{"compound": "Ga2AlN3", "space_group": "C222", "method": "r2SCAN", "enthalpy of formation [eV/atom]": -1.00}